DFT results

the aqueous cleavage of the Si-N bond of Si(NH2)3-N(CH3)SiH3 (a cluster model of SiCN) by water (helped by H3PO4) (3 further explicit waters, etchant at 1 mol/L, associative path) was studied in r²SCAN-D4/SMD//B3LYP-D4 (remark: this method missed its lab check), where its Gibbs energy of the fourth transition state relative to the separated reactants (Si-O forms, 25 °C) equals -22.5 kJ/mol, its Gibbs energy of the fourth intermediate relative to the separated reactants (adduct, 25 °C) equals -56.0 kJ/mol, its Gibbs energy of the fifth intermediate relative to the separated reactants (adduct, 25 °C) equals -102.0 kJ/mol, its Gibbs energy of the sixth transition state relative to the separated reactants (Si-O breaks, 25 °C) equals -31.6 kJ/mol, its Gibbs energy of the sixth intermediate relative to the separated reactants (adduct, 25 °C) equals -55.1 kJ/mol and its Gibbs energy of the seventh intermediate relative to the separated reactants (adduct, 25 °C) equals -68.2 kJ/mol.